DFT results

Calculations on a N antisite on the O site in sinoite (Si2N2O) (charge 0, spin 1/2, about Cs symmetry, nucleus: Si with 4 N at 1.70 to 1.72 Å, 1.7 Å from the atom with the most spin, mean of 2 alike) with r2SCAN on HSE06 geometries (remark: the isotropic part lacks core polarization) yield a Si-29 contact hyperfine constant of 33.7 MHz and a ²⁹Si dipolar hyperfine coupling T (A∥ = a_iso + 2T) of -0.78 MHz.